Simulation summary

CaLi2As2 (No. 139)
functional: r²SCAN+rVV10
net moment: 0.0 μB per atom

RuBiBa2O6 (No. 148)
functional: r²SCAN
net moment: 0.0 μB per atom